First-principles data

Formula  Case  Theory  Remark  EB for F relative to F_i 6.7 Å into GaAs (EF at GaAs VBM, EB > 0 bound) [eV]  Binding energy (positive if bound) relative to interstitial F 6.7 Å into the GaAs, Fermi level at mid-gap of GaAs [eV]  F binding energy, interstitial reference 6.7 Å into the GaAs (positive = bound), n-type limit with EF at the GaAs CBM [eV]
•As≡Ga3 dangling bond with an added F, near the interface of HfO2 on GaAs(110)  1.1 Å into the GaAs from interface 2, the lower (110) face of GaAs against HfO2  r2SCAN meta-GGA  one site in one model; the site was built around H, so may be tight; a lower structure may be missing; the passivant doesn't stay bonded at the defect; the defect moves or rebonds away from this site; its depth differs with its charge; not checked against measurements  2.37  2.24  2.24